First-principles data

We ran r2SCAN+rVV10 on the reaction [C4H10O2Si]H* + MoCl5 → [C4H10O2Si]MoCl4* + HCl at a full inhibitor layer of butyltrihydroxysilane (bound by Si(nBu)(OH)3 + H* → SiC4H11O2* + H2O; 2.8 per nm²) on a-SiO$_{2}$ (4.1 OH/nm²) (supercell area of 1.45 nm²) (remark: an unconfirmed saddle; one patch of a glass that a learned potential made; the slab has a lower form) and found that its Bader charge of the reacting O atom at the transition state is -1.34 e, its Bader charge of the reacting H atom at the transition state is 0.52 e, its Bader charge of the reacting Mo atom at the transition state is 2.20 e and its Bader charge of the reacting Cl atom at the transition state is -0.50 e.